DFT results

PBEsol+DMFT predicts that TiV4Mo (space group F-43m) has a maximum dynamically screened moment of a d shell in the paramagnetic state of 0.210 μB, an instantaneous d-shell moment (maximum over sites) of 1.887 μB and a quasiparticle mass renormalization of 1.210. PBEsol+DMFT predicts that wolframite-type nickel(II) molybdate (space group P2/c) (+0.8% uniaxial strain along [010]) has a maximum dynamically screened moment of a d shell in the paramagnetic state of 1.839 μB and an instantaneous d-shell moment (maximum over sites) of 1.889 μB. PBEsol+DMFT predicts that TaCo4Si5 (space group P4/mmm) (on the lattice of TaCo4Al5) has a maximum dynamically screened moment of a d shell in the paramagnetic state of 0.297 μB, an instantaneous d-shell moment (maximum over sites) of 1.344 μB and a quasiparticle mass renormalization of 1.394. PBEsol+DMFT gives CaRh3Ga2 (space group P6/mmm) a maximum dynamically screened moment of a d shell in the paramagnetic state of 0.057 μB, an instantaneous d-shell moment (maximum over sites) of 1.141 μB and a quasiparticle mass renormalization of 1.125. PBEsol+DMFT predicts that NbW3S2Se6 (space group P-6m2) has a maximum dynamically screened moment of a d shell in the paramagnetic state of 0.229 μB, an instantaneous d-shell moment (maximum over sites) of 1.709 μB and a quasiparticle mass renormalization of 1.136. PBEsol+DMFT gives MoTi5ZrN7 (space group R3m) a maximum dynamically screened moment of a d shell in the paramagnetic state of 0.163 μB, an instantaneous d-shell moment (maximum over sites) of 1.674 μB and a quasiparticle mass renormalization of 1.162. PBEsol+DMFT gives FePt6Ni (space group P4/mmm) (+3% biaxial strain in the (001) plane) a maximum dynamically screened moment of a d shell in the paramagnetic state of 2.762 μB and an instantaneous d-shell moment (maximum over sites) of 2.927 μB. PBEsol+DMFT gives PrVOSe2 (space group C2/m) (-1.5% biaxial strain in the (001) plane, other dimensions held) a maximum dynamically screened moment of a d shell in the paramagnetic state of 2.113 μB and an instantaneous d-shell moment (maximum over sites) of 2.506 μB. PBEsol+DMFT predicts that nickel(IV) oxide (space group I41/amd) has a maximum dynamically screened moment of a d shell in the paramagnetic state of 0.074 μB, an instantaneous d-shell moment (maximum over sites) of 1.261 μB and a quasiparticle mass renormalization of 1.199. PBEsol+DMFT gives BaRuPF (space group P4/nmm) (-1% uniaxial strain along [100]) a maximum dynamically screened moment of a d shell in the paramagnetic state of 0.029 μB, an instantaneous d-shell moment (maximum over sites) of 1.423 μB and a quasiparticle mass renormalization of 1.099. PBEsol+DMFT predicts that VZnHgGa (space group Amm2) has a maximum dynamically screened moment of a d shell in the paramagnetic state of 1.136 μB, an instantaneous d-shell moment (maximum over sites) of 2.311 μB and a quasiparticle mass renormalization of 2.031. PBEsol+DMFT predicts that Ti5Ga (space group Cmmm) has a maximum dynamically screened moment of a d shell in the paramagnetic state of 0.268 μB, an instantaneous d-shell moment (maximum over sites) of 1.677 μB and a quasiparticle mass renormalization of 1.246. PBEsol+DMFT gives hematite (diiron trioxide) (+2.25% shear strain between [11-20] and [0001]) a maximum dynamically screened moment of a d shell in the paramagnetic state of 4.714 μB and an instantaneous d-shell moment (maximum over sites) of 4.740 μB. PBEsol+DMFT gives iron monoselenide (space group P63/mmc) a maximum dynamically screened moment of a d shell in the paramagnetic state of 1.557 μB, an instantaneous d-shell moment (maximum over sites) of 2.230 μB and a quasiparticle mass renormalization of 3.241. PBEsol+DMFT predicts that Cr2NiCu (space group P4/mmm) has a maximum dynamically screened moment of a d shell in the paramagnetic state of 0.643 μB, an instantaneous d-shell moment (maximum over sites) of 2.166 μB and a quasiparticle mass renormalization of 1.617. PBEsol+DMFT predicts that MoMn3Pd12 (space group P4/mmm) (at 3 GPa) has a maximum dynamically screened moment of a d shell in the paramagnetic state of 4.102 μB and an instantaneous d-shell moment (maximum over sites) of 4.182 μB.